mBEEF predicts that a (001) thin film of HfO₄V (thickness ≈ 10 Å, indexed as {110} in the underlying tetragonal cell, Se substituted for the outermost O) (remark: doubtful) has a density of states within about 0.2 eV of the Fermi level of 0.112 states/eV per atom and a spin polarisation near the Fermi level of 74.89 %. r²SCAN+SOC predicts that a hexagonal Al₃Nb₂Zn(101̄0) slab (P6₃/mmc) (t_film = 8.9 Å) has a density of states within about 0.2 eV of the Fermi level of 0.506 states/eV per atom.